{"compound": "P-6m2 WN(10-10) on Fm-3m BaS(100)", "method": "r²SCAN+rVV10", "minimum atom–atom distance between film and substrate [Å]": 2.40, "potential step due to the interface dipole [eV]": 1.88}
{"compound": "PrMg (110) grown on Mg2Ge (111)", "method": "r²SCAN+rVV10", "minimum atom–atom distance between film and substrate [Å]": 2.90, "potential step due to the interface dipole [eV]": 0.55}
{"compound": "Ir (110) grown on TmNiSb (110)", "method": "r²SCAN+rVV10", "minimum atom–atom distance between film and substrate [Å]": 2.45, "potential step due to the interface dipole [eV]": 1.36}
{"compound": "FePd (001) grown on ZnTe (100)", "method": "r²SCAN+rVV10", "minimum atom–atom distance between film and substrate [Å]": 2.52, "potential step due to the interface dipole [eV]": -1.29}
{"compound": "Pm-3m YMg(111) on Fm-3m ZrO2(111)", "method": "r²SCAN+rVV10", "minimum atom–atom distance between film and substrate [Å]": 2.00, "potential step due to the interface dipole [eV]": 0.00}
{"compound": "PrH2 (110) grown on rhombohedral LaAlO3 (10-14)", "method": "r²SCAN+rVV10", "minimum atom–atom distance between film and substrate [Å]": 1.85, "potential step due to the interface dipole [eV]": -1.39}
{"compound": "PrCd (100) grown on CdO (100)", "method": "r²SCAN+rVV10", "minimum atom–atom distance between film and substrate [Å]": 2.30, "potential step due to the interface dipole [eV]": -0.34}
{"compound": "I4/m Nb5Te4(110) on Fm-3m LaN(100)", "method": "r²SCAN+rVV10", "minimum atom–atom distance between film and substrate [Å]": 1.89, "potential step due to the interface dipole [eV]": 1.68}